reactant complex of the gas-phase ligand exchange Ni(CH2CHCH2)Cp + Al(C2H5)3 → Ni(C2H5)Cp + Al(CH2CHCH2)(C2H5)2, spin singlet / ωB97X-D3(BJ) / scissile Ni–C bond distance: 1.96 Å / MBO(Ni–C) for the bond broken during the reaction: 2.04 / scissile Al–C bond distance: 1.98 Å / MBO(Al–C) for the bond broken during the reaction: 1.03 / Ni–C distance (bond formed in the reaction): 3.64 Å / Mayer bond order of the new Ni–C bond made by the reaction: 0.00
a-InZnO (In:Zn = 1:3), O atom (bonded to 1 In and 3 Zn; 3.49 Å from the defect) at an O vacancy (charge +2; the missing O was bonded to 1 In and 3 Zn; nearest metals Zn at 2.4 Å, In at 2.4 Å, Zn at 2.5 Å, Zn at 2.7 Å and Zn at 2.9 Å) / LAK on r2SCAN geometries (remark: such values missed their lab check; a learned potential made the glass) / C_Q (e²qQ/h) of ¹⁷O: 4.05 MHz